Simulation summary

## GaAlSn in F-43m
DFT-r2SCAN results
absorption of a small sphere in water (400 to 700 nm): 13 μm²/μm³
absorption of a small sphere in water (700 to 1350 nm): 1.1 μm²/μm³

## Y3ScSn2C in Immm
DFT-r2SCAN results
absorption of a small sphere in water (400 to 700 nm): 17 μm²/μm³
absorption of a small sphere in water (700 to 1350 nm): 4.3 μm²/μm³

## Mo2Ni6Ir in Fmmm
DFT-r2SCAN results
absorption of a small sphere in water (400 to 700 nm): 8.9 μm²/μm³
absorption of a small sphere in water (700 to 1350 nm): 3.3 μm²/μm³

## Ca2LaAu6 in P6/mmm
DFT-r2SCAN results
absorption of a small sphere in water (400 to 700 nm): 27 μm²/μm³
absorption of a small sphere in water (700 to 1350 nm): 9.9 μm²/μm³

## Zr3O in P6322
DFT-r2SCAN results
absorption of a small sphere in water (400 to 700 nm): 14 μm²/μm³
absorption of a small sphere in water (700 to 1350 nm): 4.9 μm²/μm³

## SrCu4Zn4 in I4/m
DFT-r2SCAN results
absorption of a small sphere in water (400 to 700 nm): 30 μm²/μm³
absorption of a small sphere in water (700 to 1350 nm): 3.1 μm²/μm³

## half-Heusler MgCuSn
DFT-r2SCAN results
absorption of a small sphere in water (400 to 700 nm): 18 μm²/μm³
absorption of a small sphere in water (700 to 1350 nm): 4.1 μm²/μm³

## TiSbS2 in R-3m
DFT-r2SCAN results
absorption of a small sphere in water (400 to 700 nm): 25 μm²/μm³
absorption of a small sphere in water (700 to 1350 nm): 7.2 μm²/μm³

## MnPd3Al2 in P4/mmm
DFT-r2SCAN results
absorption of a small sphere in water (400 to 700 nm): 24 μm²/μm³
absorption of a small sphere in water (700 to 1350 nm): 5.6 μm²/μm³

## IrInSn3 in Pmma
DFT-r2SCAN results
absorption of a small sphere in water (400 to 700 nm): 14 μm²/μm³
absorption of a small sphere in water (700 to 1350 nm): 6.0 μm²/μm³

## Na2ZnSi in Cmcm
DFT-r2SCAN results
absorption of a small sphere in water (400 to 700 nm): 10 μm²/μm³
absorption of a small sphere in water (700 to 1350 nm): 1.5 μm²/μm³

## LaMg2Ag2In2 in R-3m
DFT-r2SCAN results
absorption of a small sphere in water (400 to 700 nm): 17 μm²/μm³
absorption of a small sphere in water (700 to 1350 nm): 7.9 μm²/μm³

## Zr4TaIn3 in I4/mmm
DFT-r2SCAN results
absorption of a small sphere in water (400 to 700 nm): 12 μm²/μm³
absorption of a small sphere in water (700 to 1350 nm): 3.4 μm²/μm³

## NdNiSi2 in Cmcm
DFT-r2SCAN results
absorption of a small sphere in water (400 to 700 nm): 15 μm²/μm³
absorption of a small sphere in water (700 to 1350 nm): 6.9 μm²/μm³

## Ir2Ga2Si in P-3m1
DFT-r2SCAN results
absorption of a small sphere in water (400 to 700 nm): 15 μm²/μm³
absorption of a small sphere in water (700 to 1350 nm): 8.8 μm²/μm³

## SrLaIr4 in F-43m
DFT-r2SCAN results
absorption of a small sphere in water (400 to 700 nm): 15 μm²/μm³
absorption of a small sphere in water (700 to 1350 nm): 2.4 μm²/μm³

## ZrNiRhZn in I-4m2
DFT-r2SCAN results
absorption of a small sphere in water (400 to 700 nm): 13 μm²/μm³
absorption of a small sphere in water (700 to 1350 nm): 5.0 μm²/μm³

## BaPd2BiSb in P21/m
r2SCAN+rVV10 results
absorption of a small sphere in water (400 to 700 nm): 27 μm²/μm³
absorption of a small sphere in water (700 to 1350 nm): 7.0 μm²/μm³

## BaSrGaGe in Amm2
DFT-r2SCAN results
absorption of a small sphere in water (400 to 700 nm): 15 μm²/μm³
absorption of a small sphere in water (700 to 1350 nm): 5.3 μm²/μm³

## Mo4AlGeC2 in P-6m2
DFT-r2SCAN results
absorption of a small sphere in water (400 to 700 nm): 14 μm²/μm³
absorption of a small sphere in water (700 to 1350 nm): 4.3 μm²/μm³

## Fe2P-type dimanganese phosphide
DFT-r2SCAN results
absorption of a small sphere in water (400 to 700 nm): 16 μm²/μm³
absorption of a small sphere in water (700 to 1350 nm): 4.9 μm²/μm³

## Pt3Au2In8 in Cmmm
DFT-r2SCAN results
absorption of a small sphere in water (400 to 700 nm): 16 μm²/μm³
absorption of a small sphere in water (700 to 1350 nm): 4.1 μm²/μm³

## Sc4GaTe2Se in P2/m
DFT-r2SCAN results
absorption of a small sphere in water (400 to 700 nm): 18 μm²/μm³
absorption of a small sphere in water (700 to 1350 nm): 8.2 μm²/μm³

## ZrTa4Ir5 in P4/mmm
DFT-r2SCAN results
absorption of a small sphere in water (400 to 700 nm): 8.7 μm²/μm³
absorption of a small sphere in water (700 to 1350 nm): 8.3 μm²/μm³

## CaAgAu in Imm2
DFT-r2SCAN results
absorption of a small sphere in water (400 to 700 nm): 32 μm²/μm³
absorption of a small sphere in water (700 to 1350 nm): 8.3 μm²/μm³

## Mg4RhGa in C2/c
DFT-r2SCAN results
absorption of a small sphere in water (400 to 700 nm): 16 μm²/μm³
absorption of a small sphere in water (700 to 1350 nm): 3.1 μm²/μm³

## BaSrSn6 in R-3m
DFT-r2SCAN results
absorption of a small sphere in water (400 to 700 nm): 12 μm²/μm³
absorption of a small sphere in water (700 to 1350 nm): 3.7 μm²/μm³

## Y3Al3Sn2 in Cmcm
DFT-r2SCAN results
absorption of a small sphere in water (400 to 700 nm): 13 μm²/μm³
absorption of a small sphere in water (700 to 1350 nm): 5.6 μm²/μm³

## Nb5SnGe2 in I4/mcm
DFT-r2SCAN results
absorption of a small sphere in water (400 to 700 nm): 14 μm²/μm³
absorption of a small sphere in water (700 to 1350 nm): 5.3 μm²/μm³

## Hf4Ir3Cu in Pmm2
DFT-r2SCAN results
absorption of a small sphere in water (400 to 700 nm): 14 μm²/μm³
absorption of a small sphere in water (700 to 1350 nm): 5.6 μm²/μm³

## ScHfNiRh in F-43m
DFT-r2SCAN results
absorption of a small sphere in water (400 to 700 nm): 18 μm²/μm³
absorption of a small sphere in water (700 to 1350 nm): 9.4 μm²/μm³

## CaPd2SnSb in P4/nmm
DFT-r2SCAN results
absorption of a small sphere in water (400 to 700 nm): 32 μm²/μm³
absorption of a small sphere in water (700 to 1350 nm): 5.7 μm²/μm³